1. ZrBr (P-3m1): r²SCAN+rVV10 (remark: the magnetic order is undecided) net moment 0.07 μB per atom
2. BaIr2Se4 (P21/m): r²SCAN net moment 0.00 μB per atom
3. L12 scandium trialuminide: r²SCAN net moment 0.00 μB per atom
4. PbCoF₆ (R3̄, #148): PBEsol net moment 0.12 μB per atom
5. sodium hexachlorohafnate (P2₁/c, #14): r²SCAN+rVV10 net moment 0.00 μB per atom
6. ThTaO₄Cl (P2₁/m, #11): r²SCAN net moment 0.00 μB per atom
7. La(OH)₃·H₂O (Pm, #6): r²SCAN+D4 net moment 0.00 μB per atom
8. uranium tetraboride (Pmmm, #47): PBE net moment 0.00 μB per atom
9. Li₆Ge₃IrO₁₂ (P1, #1): r²SCAN net moment 0.00 μB per atom
10. Li₂ReAl (P4/nmm, #129): r²SCAN net moment 0.00 μB per atom
11. CsAsO₃ (Cmc2₁, #36): r²SCAN net moment 0.00 μB per atom
12. Ca2Rh2PdSi (C2/m): r²SCAN net moment 0.00 μB per atom